Simulation summary

With HSE, we obtain for an H at an O vacancy site in amorphous Ga Zn oxide with Ga and Zn in the atomic ratio 5:1 (averaged over 4 sites with neighbourhood 2 Ga + 1 Zn) (remark: a learned potential made the glass; not checked against measurements) a lowest single-hop barrier (charge +1, H moves among the metals) of 1.97 eV.
Calculations on the formation of AlH* and N(CH3)3* from AlH(N(CH3)3)* on the (111)-oriented Rh surface with rev-vdW-DF2 yield a Al-N distance in the transition state (breaking bond) of 3.26 Å, a magnitude of the transition state's imaginary frequency (rigid slab) of 71 cm-1, a net Bader charge on the adsorbate in the transition state of 1.23 e and a zero-point correction to the forward barrier of -0.07 eV.
With ωB97M-V//r2SCAN+rVV10, we obtain for bis(N,N'-diisopropylacetamidinato)cobalt adsorbed on hydroxylated α-Al2O3(0001), with 15.3 bridging OH per nm² (non-dissociative adsorption, θ = 0.73 nm⁻²) (remark: not checked against measurements) an adsorption energy (negative if bound) of -1.41 eV.
Calculations on the splitting of surface-bound N2H4 into 2 surface-bound NH2 fragments on ruthenium(0001) with a pre-existing oxygen coverage of 11.8 atoms per nm² (1.02 nm² of surface per periodic cell) with harmonic transition-state theory on RPBE//rev-vdW-DF2 (remark: the layer rearranges into a higher form than its reference, and a lower one may exist) yield a log10 of the forward rate constant in s⁻¹ (200 °C) of 0.8, a log10 of the forward rate constant in s⁻¹ (300 °C) of 2.8, a log10 of the forward rate constant in s⁻¹ (400 °C) of 4.3 and a log10 of the backward rate constant in s⁻¹ (300 °C, per site at unit coverages) of -1.2.
Calculations on (La,Sc):Hf0.5Zr0.5O2, tetragonal P42/nmc, 6.25% La plus 6.25% Sc cation-site substitution with compensating vacancies on 3.12% of O sites (relaxed lattice parameters and positions (zero stress), one Hf14Zr14La2Sc2O62 SQS, no configurational averaging) with HSE (remark: the same calculation in r2SCAN+rVV10 missed its lab check; the tetragonal cell is distorted, and is tetragonal only on average) yield a mean static permittivity (at fixed strain) of 31.7, a lowest principal static permittivity (at fixed strain) of 22.3, a middle principal static permittivity (at fixed strain) of 33.1 and a highest principal static permittivity (at fixed strain) of 39.6.
With TASK on r2SCAN+rVV10 geometries, we obtain for a shorted metal-ferroelectric-metal structure of Pca2_1 HfO2(001) with Hf(0001) as top and bottom electrodes (8 cation layers, hexagonal close-packed Hf strained into lattice match with the film, sharp-interface monodomain model, P relative to Fm-3m fluorite) (remark: not checked against measurements; the electrode is strained by up to 5.6%) an out-of-plane electric field in the film (negative if it opposes the polarization) of 2.6 MV/cm.
With r²SCAN, we obtain for an In atom (bonded to 5 O; 3.55 Å from the defect) at an O vacancy (charge 0; the missing O was bonded to 2 In and 1 Ga; nearest metals Ga at 1.7 Å, In at 1.9 Å, In at 2.7 Å, In at 3.5 Å and In at 3.6 Å) in amorphous InGaZnO4 (remark: not checked against measurements; a learned potential made the glass; with the core hole its sign may differ) an initial-state In 1s binding-energy shift (relative to its element's mean in the defect-free film) of -0.28 eV and an initial-state In 1s binding-energy shift (relative to the same atom without the defect) of -0.05 eV.
With rev-vdW-DF2//r2SCAN+rVV10, we obtain for the reaction MoCl5 → MoCl4* + Cl* at a full inhibitor layer of butanal (bound by butanal → C4H7O* + ½ H2; 5.6 per nm²) on pristine (100) surface of TiN (cell footprint 1.78 nm²) (remark: not checked against measurements; from a constrained structure, not a true saddle; the inhibitors move aside, over an unknown barrier; the top may be a constrained point on the way into the layer) a transition-state energy (relative to the separated reactants) of -0.39 eV and a shift of the transition-state energy by the inhibitor (inhibited less uninhibited surface, each at its best site) of 4.44 eV.